r2SCAN+rVV10 gives an unsupported 16-cation-layer (011) slab cleaved from ferroelectric o-HfO2 (Pca21) (polar axis c, bare, faces named by its polarization as cut) (remark: not checked against measurements) an E(parent bulk) − E(monoclinic P21/c bulk) of 44.8 meV per cation.
r²SCAN gives a N substitutional (N_Si) in diamond cubic silicon (space group Fd-3m) (charge 0, C3v symmetry, local vibrational mode: the only one, 2-fold degenerate) a harm. freq. of 656 cm^-1, an ω_harm (64-site cell, 1 k-point) of 649 cm^-1 and a harmonic LVM frequency (defect nitrogen as ¹⁵N instead of ¹⁴N) of 639 cm^-1.